Simulation summary

At the DFT-PBEsol level, the point defect Ni(Nb) in WC-type niobium nitride (1/18 substitution) shows an electronic density of states near the Fermi level (within about 0.4 eV) of 0.205 states/eV per atom.

According to vdW-DF3-opt2, the point defect K(Mo) (site 2 of 2) in δ-molybdenum mononitride [P63mc] (1/16 substitution) (remark: doubtful: the cells may differ in a second way, such as a distortion that only some of them made, so their differences needn't come from the stated change) has an electronic density of states near the Fermi level (within about 0.4 eV) of 0.394 states/eV per atom.

At the WC level, Ni substituting for Zn in Nb2ZnAl3 [P63/mmc] (1 in 6) shows an electronic density of states near the Fermi level (within about 0.4 eV) of 0.357 states/eV per atom.

At the hybrid DFT (HSE06) level, the point defect Co(Sn)× in Zr6CoSn2 [P-62m] (27 atoms per supercell) shows an electronic density of states near the Fermi level (within about 0.4 eV) of 0.769 states/eV per atom.

According to BEEF-vdW, As substituting for Si (site 3 of 4) in Pt3Ni3Ge2Si4 [Pmm2] (1 in 16) has an electronic density of states near the Fermi level (within about 0.4 eV) of 0.320 states/eV per atom.

At the DFT-PBEsol level, the point defect Mn(V) in corundum-type vanadium(III) oxide (1/16 substitution) (remark: doubtful) shows an electronic density of states near the Fermi level (within about 0.4 eV) of 0.577 states/eV per atom, a spin polarization P close to the Fermi level of 21.58 %, a cell spin magnetic moment of 17.57 μ_B and a maximum local spin moment of 3.061 μ_B.

At the DFT (LDA) level, the point defect Pb(Co) in L21 FeCo2Ga (1/16 substitution) shows an electronic density of states near the Fermi level (within about 0.4 eV) of 0.874 states/eV per atom, a spin polarization P close to the Fermi level of -49.92 %, a cell spin magnetic moment of 39.47 μ_B and a maximum local spin moment of 2.707 μ_B.

According to DFT-PBEsol, the point defect Ir(Si)× in BaIrRhSi2 [I-4m2] (25 atoms per supercell) has an electronic density of states near the Fermi level (within about 0.4 eV) of 0.436 states/eV per atom.

At the DFT (r2SCAN) level, Hf3Ti5N8 [R-3m] shows an electronic density of states near the Fermi level (within about 0.4 eV) of 0.378 states/eV per atom.

At the DFT-PBEsol level, Hf4C2AsTe [P-6m2] shows an electronic density of states near the Fermi level (within about 0.4 eV) of 0.330 states/eV per atom.

According to HISS, the point defect Cd(Ti) in Ti2Pd3 [C2/m] (1/12 substitution) has an electronic density of states near the Fermi level (within about 0.4 eV) of 0.444 states/eV per atom.

At the GFN1-xTB (tight binding) level, the point defect V(Se)× (site 2 of 8) in ordered Ta0.5Nb0.5WSe4 [P3m1] (36 atoms per supercell) shows an electronic density of states near the Fermi level (within about 0.4 eV) of 0.565 states/eV per atom.

According to DFT (LDA), Hg substituting for Al in Zr5AlSb3 [P63/mcm] (1 in 4) has an electronic density of states near the Fermi level (within about 0.4 eV) of 0.505 states/eV per atom.

At the DFT (r2SCAN) level, NiCuTe4 [P2/m] shows an electronic density of states near the Fermi level (within about 0.4 eV) of 0.531 states/eV per atom.

According to hybrid DFT (HSE06), the point defect Sc(Pt)× (site 2 of 3) in La2ScPt4Ga3 [P-4m2] (30 atoms per supercell) has an electronic density of states near the Fermi level (within about 0.4 eV) of 0.521 states/eV per atom.

According to DFT (r2SCAN), the point defect Sn(Ge) in BaIn4Ge2 [P42/mnm] (1/8 substitution) has an electronic density of states near the Fermi level (within about 0.4 eV) of 0.446 states/eV per atom.